Formula  System  Method  Remark  Bader atomic charge Q of the attacked boron centre [e]  Bader charge on the leaving O atom [e]  Bader charge of the molecule-derived F [e]  Bader effective charge of the H atom that undergoes transfer [e]
Si28B6P4O75 glass (a borophosphosilicate with Si, B and P in the atomic proportions 14:3:2)  reaction B-O + HF → B-F + H-O of one molecule with one B-O bond, at one 1.36 Å bond picked for a low transition state, with the attacked B bonded to 3 O, and the leaving O to 1 B and 1 Si at an angle of 139° to the bond, at the transition state  r2SCAN+rVV10  the glass is a bond-switching model; the attacked bond doesn't fully break  2.44  -1.57  -0.78  0.69